Computed values

Al3 C3 Sc1 in P63/mmc by r²SCAN+rVV10 -> electron effective mass 0.39 m_0
O4 Th1 Ti1 in P21/c by HSE06 -> computed E_gap 4.57 eV
Br2 Pt1 in Pnnm by rev-vdW-DF2 -> density ρ 7.37 g/cm3, energy above the lowest-energy combination of other phases 78 meV/atom; vs experiment: Br2 Pt1 (phase not stated): density 6.65 g/cm³ (298 K)
As2 Ba1 In1 Rb1 in Cmc21 by HSE06 -> computed smallest direct gap 0.70 eV, density ρ 4.64 g/cm3, energy above the lowest-energy combination of other phases 14 meV/atom
Br1 Cl1 Cs2 F2 in I4mm by G0W0@r²SCAN, before the exciton -> computed G₀W₀ quasiparticle gap (excitonic effects neglected) 6.10 eV
Ca1 Cu4 Ga1 in P-6m2 by r²SCAN, from the Fermi surface -> average plasma frequency 6.43 eV
Tl2In2SeS3 in P-3m1 by r²SCAN+rVV10, averaged at 300 K -> ⟨mh*⟩ 0.40 m_0
Ba2 Nb4 O9 Ta1 in P4/mmm by PBEsol, at 300 K with vibrations -> PBEsol volume at 300 K including vibrational effects 13.24 Å³/atom
N2 S3 Y4 in P-3m1 by r²SCAN+rVV10 -> computed E_gap 1.87 eV
O4 Si1 Zn2 in I-42d by r2SCAN -> ε(0) 8.9; vs experiment: O4 Si1 Zn2 (willemite, R-3): static permittivity 6.6 (ceramic, microwave frequency)
B1 Be1 F5 in Cc by r2SCAN -> high-frequency relative permittivity 1.81
Pb1 S4 Sr3 in I4/mmm by r2SCAN -> net magnetic moment μ 0.00 μB per atom
In1 O2 Sc1 in R3m by r²SCAN+rVV10 -> density ρ 5.38 g/cm3, energy above the lowest-energy combination of other phases 247 meV/atom, energy of cohesion 5.74 eV per atom, DOS at EF 0.05 per eV per atom
F3 S1 Sb1 Sn1 in Pm by r2SCAN -> density ρ 4.19 g/cm3, energy above the lowest-energy combination of other phases 93 meV/atom, energy of cohesion 3.65 eV per atom
La3 Li1 S4 in Pm-3m by r²SCAN+rVV10 -> ΔEf -2.29 eV per atom
H6 Ni1 Os1 Sc1 in F-43m by r2SCAN -> max. atomic moment 0.96 μB, saturation magnetic polarisation Js 0.00 T, ferromagnetic stabilization energy relative to the lowest competing magnetic order -194 meV per magnetic atom
KSr2IO6 in R-3 by r²SCAN+rVV10 -> mean atomic volume 15.1 Å³/atom
Zr3CS2 in R-3m by PBEsol -> resistivity ρ at 300 K 16.3 micro-ohm cm
RbAu in Pm-3m by HSE06 -> computed E_gap 0.31 eV
PbCl2-type SnCl2 by r²SCAN+rVV10 -> density ρ 4.01 g/cm3, energy above the lowest-energy combination of other phases -231 meV/atom, energy of cohesion 3.25 eV per atom; vs experiment: density 3.95 g/cm³ (given as specific gravity), cohesive energy 3.13 eV per atom (heats of formation)
γ-CuBr in F-43m by HSE06 -> computed smallest direct gap 2.20 eV; vs experiment: band gap 3.07 eV (zinc blende, 0 K, direct)
O4 Tc1 Tl1 in Pnma by r²SCAN+rVV10 -> mean atomic volume 16.6 Å³/atom
Cu2GeTe2 in P-3m1 by r2SCAN -> net magnetic moment μ 0.00 μB per atom
Cs2AgBiBr6 in I4/m by r²SCAN+rVV10 -> electron density-of-states effective mass 0.82 m_0, electron effective mass in the lightest direction 0.32 m_0, maximum directional electron effective mass 0.33 m_0, splitting between the lowest and next conduction bands at the conduction band minimum 2.12 eV, m*_DOS,h 0.91 m_0, hole effective mass in the lightest direction 0.34 m_0